Simulation summary

complex of one oxygen vacancy and 2 hydrogen atoms near the a-La2O3/a-SiO2 interface, 1.8 Å into the amorphous La2O3 from interface 1 by HISS (remark: one site in one model; includes a wider rearrangement of the stack; the same calculation in HSE06 missed its lab check) => (+2/0) charge transition level above the VBM of amorphous La2O3 3.86 eV